Computed values

At the HSE06 level, the (100) surface of RuRh4Pt4 in I4/mmm (4.1 Å film) (remark: doubtful: it includes the strain energy of another functional's geometry) shows a specific surface energy of 2.32 J m-2.
At the HSE06 level, the (111) surface of Mg2Sc6N in Fm-3m (5.2 Å film) shows a work function of 3.77 eV.
According to rVV10, a sheet of GaS in C2/m (3 layers) has an electron affinity χ of 4.29 eV.
According to PBE0, a neutral S-site vacancy (V$_{\mathrm{S}}$) (site 2 of 4) in Hg$_{2}$Zn$_{5}$S$_{4}$Se$_{3}$ in Cm (42-atom cell) has a theoretical widest DOS gap near the Fermi level E$_{F}$ of 1.511 eV and a theoretical energy separation between the highest filled and lowest empty states of 1.511 eV.
At the PBEsol+SOC level, a FeCo$_{2}$(001) slab in C2/m (4.0 Å film) shows a work function of 4.90 eV.
According to GGA-PBEsol, LaAu$_{2}$AgAl$_{2}$ in P-3m1 has a V/N of 20.0 Å^3/atom.
According to r²SCAN+rVV10, a LaNiCu$_{2}$(11-20) slab in R3m (4.1 Å film) has an electronic density of states near the Fermi level (within about 0.2 eV) of 0.566 states/eV per atom.
At the N12-SX level, the (100) surface of CsPbCl2Br in P4/mbm (7.7 Å film) shows an electron affinity χ of 2.67 eV.
At the r²SCAN level, Hf substituting for Zn (Hf$_{\mathrm{Zn}}$) in 2H-ZnS (1 in 18) shows a substitution energy of 1.70 eV.
According to LDA, Te substituting for I (Te$_{\mathrm{I}}$) (next to 5 Na and 1 Tl) in Na$_{3}$TlI$_{4}$ in Cmmm (12.5% Te) (remark: doubtful: the moment doesn't fit the electron count, so bands are partly filled on this k-mesh) has a total spin magnetic moment of the cell of 0.668 Bohr magnetons and a largest atomic spin magnetic moment of 0.156 Bohr magnetons.
At the r²SCAN level, a neutral Al vacancy (site 1 of 3) in Ca2Pt3CuAl4 in P-4m2 (30-atom cell, from the pure elements) shows a formation enthalpy of 2.26 eV.
According to HSE06, a LaYBiTe(11-20) slab in R3m (4.5 Å film) has a theoretical bandgap of 0.00 eV.
According to GGA-PBEsol, neutral Si on the Cr site (Si$_{\mathrm{Cr}}$) in LaCr$_{2}$Si$_{2}$C in P4/mmm (24-atom cell, from the pure elements) has a formation enthalpy of 1.73 eV.
According to GGA-PBEsol, a KUF$_{6}$(11-20) slab in R-3 (7.7 Å film) has a largest atomic spin magnetic moment of 0.825 Bohr magnetons.
At the GGA-PBEsol level, P substituting for S (P$_{\mathrm{S}}$) (next to 6 Sr) in ordered Sr$_{0.75}$Ca$_{0.25}$S in P4/mmm (1 in 16) shows a total spin magnetic moment of the cell of 1 Bohr magnetons and a largest atomic spin magnetic moment of 0.562 Bohr magnetons.
At the PBEsol0 level, Cd$_{3}$Zn$_{4}$O$_{7}$ in Cm shows a theoretical widest DOS gap near the Fermi level E$_{F}$ of 2.162 eV and a theoretical energy separation between the highest filled and lowest empty states of 2.162 eV.